Compound; Symmetry; Functional; Result
tetragonal Sc2Co5GeB2; P4/mbm, No. 127; r²SCAN; "average QTAIM charge of Sc 1.54 e; average QTAIM charge of Co -0.35 e; average QTAIM charge of Ge -0.20 e; average QTAIM charge of B -0.57 e"
MgAu6Al5; Cmmm; r²SCAN; "average QTAIM charge of Mg 1.65 e; average QTAIM charge of Au -1.77 e; average QTAIM charge of Al 1.79 e"
trigonal KP2TeO8; P-3, No. 147; r²SCAN; "average QTAIM charge of K 0.92 e; average QTAIM charge of P 3.85 e; average QTAIM charge of Te 2.96 e; average QTAIM charge of O -1.45 e"
rhombohedral AcAgSeS; R-3m, No. 166; r2SCAN+rVV10; "average QTAIM charge of Ag 0.30 e; average QTAIM charge of Ac 2.04 e; average QTAIM charge of Se -1.01 e; average QTAIM charge of S -1.34 e"
orthorhombic CsNd2Ag3Te5; Cmcm, No. 63; r2SCAN+rVV10; "average QTAIM charge of Cs 0.77 e; average QTAIM charge of Ag 0.10 e; average QTAIM charge of Nd 1.75 e; average QTAIM charge of Te -0.91 e"
tetragonal Ta3W2Fe; P4/mmm, No. 123; r²SCAN; "average QTAIM charge of Ta 0.74 e; average QTAIM charge of W -0.73 e; average QTAIM charge of Fe -0.75 e"
tetragonal VPt12Al3; P4/mmm, No. 123; r²SCAN; "average QTAIM charge of V 1.44 e; average QTAIM charge of Pt -0.66 e; average QTAIM charge of Al 2.15 e"
K2Sc2UTe6; C2/m; r2SCAN+rVV10; "average QTAIM charge of K 0.80 e; average QTAIM charge of Sc 1.71 e; average QTAIM charge of U 1.80 e; average QTAIM charge of Te -1.14 e"
orthorhombic Ta2CuSi; Amm2, No. 38; r²SCAN; "average QTAIM charge of Ta 1.01 e; average QTAIM charge of Cu -1.09 e; average QTAIM charge of Si -0.93 e"
La2AuAlSe5; Cmc21; r2SCAN+rVV10; "average QTAIM charge of La 1.84 e; average QTAIM charge of Au -0.11 e; average QTAIM charge of Al 2.21 e; average QTAIM charge of Se -1.16 e"
trigonal CsPbScF6; P312, No. 149; r²SCAN; "average QTAIM charge of Cs 0.95 e; average QTAIM charge of Pb 1.61 e; average QTAIM charge of Sc 2.24 e; average QTAIM charge of F -0.80 e"
tetragonal Zr2MnPd; P4/mmm, No. 123; r²SCAN; "average QTAIM charge of Zr 1.10 e; average QTAIM charge of Mn -0.80 e; average QTAIM charge of Pd -1.40 e"
K5IBr4; I4/mmm; r2SCAN+rVV10; "average QTAIM charge of K 0.84 e; average QTAIM charge of I -0.80 e; average QTAIM charge of Br -0.84 e"
orthorhombic Pd4BiSe; Imma, No. 74; r²SCAN; "average QTAIM charge of Pd -0.10 e; average QTAIM charge of Bi 0.57 e; average QTAIM charge of Se -0.17 e"
orthorhombic LiBaLaS3; Pnma, No. 62; r²SCAN; "average QTAIM charge of Li 0.87 e; average QTAIM charge of Ba 1.47 e; average QTAIM charge of La 1.94 e; average QTAIM charge of S -1.43 e"
monoclinic ScZrAg; C2/m, No. 12; r²SCAN; "average QTAIM charge of Sc 1.36 e; average QTAIM charge of Zr -0.23 e; average QTAIM charge of Ag -1.13 e"
orthorhombic Mg2NiRhGe2; Ibam, No. 72; r²SCAN; "average QTAIM charge of Mg 1.59 e; average QTAIM charge of Ni -0.40 e; average QTAIM charge of Rh -0.98 e; average QTAIM charge of Ge -0.90 e"
tetragonal TaWMo2; P4/mmm, No. 123; r²SCAN; "average QTAIM charge of Ta 0.61 e; average QTAIM charge of W -0.10 e; average QTAIM charge of Mo -0.26 e"
monoclinic C7H14AgF3O3S4Si; P21, No. 4; r2SCAN+rVV10; average QTAIM charge of F -0.68 e
tetragonal BaAu2Sb2; P4/nmm, No. 129; r2SCAN+rVV10; "average QTAIM charge of Ba 1.34 e; average QTAIM charge of Au -0.73 e; average QTAIM charge of Sb 0.06 e"
hexagonal TiSe2 (titanium diselenide); P63mc, No. 186; r2SCAN+rVV10; "average QTAIM charge of Ti 1.71 e; average QTAIM charge of Se -0.86 e"
tetragonal V5GaB2; I4/mcm, No. 140; r²SCAN; "average QTAIM charge of V 0.87 e; average QTAIM charge of Ga -1.41 e; average QTAIM charge of B -1.46 e"
monoclinic Na2TlAg3Br6; C2/m, No. 12; r2SCAN+rVV10; "average QTAIM charge of Na 0.88 e; average QTAIM charge of Tl 0.63 e; average QTAIM charge of Ag 0.53 e; average QTAIM charge of Br -0.66 e"
LiAuSn; P63/mmc; r²SCAN; "average QTAIM charge of Li 0.88 e; average QTAIM charge of Au -1.17 e; average QTAIM charge of Sn 0.29 e"
La2TaPt4Ge3; P-4m2; r²SCAN; "average QTAIM charge of La 1.62 e; average QTAIM charge of Ta 1.30 e; average QTAIM charge of Pt -1.27 e; average QTAIM charge of Ge 0.19 e"
triclinic MgAl5; P1, No. 1; r²SCAN; "average QTAIM charge of Mg 1.51 e; average QTAIM charge of Al -0.30 e"
tetragonal RbGeBr2Cl; P4/mmm, No. 123; r2SCAN+rVV10; "average QTAIM charge of Rb 0.89 e; average QTAIM charge of Ge 1.06 e; average QTAIM charge of Br -0.63 e; average QTAIM charge of Cl -0.69 e"
rhombohedral Rb4TlAc3O8; R-3m, No. 166; r²SCAN; "average QTAIM charge of Rb 0.81 e; average QTAIM charge of Tl 1.38 e; average QTAIM charge of Ac 2.18 e; average QTAIM charge of O -1.40 e"
monoclinic NbV3Ru6; P21/m, No. 11; r²SCAN; "average QTAIM charge of Nb 1.24 e; average QTAIM charge of V 1.16 e; average QTAIM charge of Ru -0.78 e"
rhombohedral CdMnIn2Cl6; R-3, No. 148; r2SCAN+U+rVV10; "average QTAIM charge of Cd 1.24 e; average QTAIM charge of Mn 1.47 e; average QTAIM charge of In 0.83 e; average QTAIM charge of Cl -0.73 e"
trigonal Ti3CrC2As2; P3m1, No. 156; r²SCAN; "average QTAIM charge of Ti 1.61 e; average QTAIM charge of Cr 1.15 e; average QTAIM charge of C -1.89 e; average QTAIM charge of As -1.09 e"
orthorhombic AsPO5; P212121, No. 19; r²SCAN; "average QTAIM charge of As 3.04 e; average QTAIM charge of P 3.90 e; average QTAIM charge of O -1.39 e"